DFT results

α-cristobalite SiO2(101) with 4.9 single Si-OH groups per nm², reaction O-SiMe3* + Zr(NMe2)4 → O-Zr(NMe2)3* + SiMe3(NMe2) (inhibitor's displacement; following O-H* + SiMe3(NMe2) → O-SiMe3* + HNMe2; the grafted Si is bonded to one O of the surface), 1.63 nm² simulation cell / HSE06-D3(BJ)//r²SCAN+rVV10 (remark: not checked against measurements; a barrierless path may exist; includes a rearrangement after desorption; the saddle may be that of another motion) / overall activation energy, largest rise from any state to a later one, with desorption included 2.02 eV
wurtzite AlN [P63mc], Ir on Al's site, charge +1, spin 1/2, about C1 symmetry, nucleus: N with 3 Al at 1.89 to 1.92 Å and 1 Ir at 1.98 Å, 1.98 Å from the atom with the most spin / DD-PBE0 on HSE06 geometries / a_iso(¹⁴N) 1.41 MHz / axial part b of the ¹⁴N hyperfine interaction (A∥ = a_iso + 2b) 4.59 MHz / CQ(¹⁴N) 3.56 MHz / spin density integrated over the atom's Voronoi cell 0.078 electrons